{"compound": "clean α-Al2O3(0001)", "system": "surface Al atom (bonded to 3 O, and to F of the adsorbate; 0.2 Å above the adsorbate-free surface's top heavy atom) beside intact adsorbed CF4, adsorption density 0.73 nm⁻²", "method": "r2SCAN ΔSCF on r2SCAN+rVV10 geometries", "remark": "its lab check passed, but had no case like this", "ΔEB(Al 2p3/2) relative to the substrate line [eV]": 0.40, "Al 2p3/2 BE shift from the substrate line (initial-state part only) [eV]": -0.10, "final-state relaxation term in BE(Al 2p3/2) − BE(substrate Al 2p3/2) [eV]": 0.50}